DFT results

ωB97X-D3(BJ) run on transition state for conversion of Sn(CH3)4 and CH3CH2OH into Sn(CH3CH2O)(CH3)3 and CH4 by homogeneous vapor-phase protonolysis, via the spin-singlet route finished: d(Sn–C) of the breaking bond = 2.53 angstrom, Mayer bond order of the breaking Sn–C bond = 0.54, d(H–O) of the breaking bond = 1.17 angstrom, Mayer bond order of the breaking H–O bond = 0.49, d(Sn–O) of the forming bond = 2.23 angstrom, Mayer bond order of the incipient Sn···O bond = 0.41
ωB97X-D3(BJ) run on metathesis reaction Sn(CH3)4 + BH3 → SnH(CH3)3 + BH2CH3 in the gas phase finished: first reactant's reacting Sn–C bond length = 2.14 angstrom, Mayer bond order (MBO) of the reactive Sn–C bond in the first reactant = 1.02, q(Sn) (Hirshfeld, reactant 1) = 0.52 e, B–H bond length (reacting bond, second reactant) = 1.20 angstrom, B–H Mayer bond order in the second reactant (reacting bond) = 0.98, Hirshfeld charge of the boron atom in the second reactant = 0.18 e